According to r2SCAN+rVV10, the (11-20) surface plane of 3R-niobium disulfide (space group R3m, No. 160) has a surface energy of 1.41 J m-2.
According to DFT-r2SCAN, the (210) surface plane of cubic NaBaSnTaO6 (space group F-43m, No. 216) (remark: may be polar) has a surface energy of 1.58 J m-2.
At the DFT-PBEsol level, the (10-1) surface of Ti5Ga2 (space group P21/m) shows a surface energy of 2.12 J m-2.
At the r2SCAN+rVV10 level, the (101) surface plane of orthorhombic zinc diselenite (space group Pbcn, No. 60) shows a surface energy of 0.54 J m-2.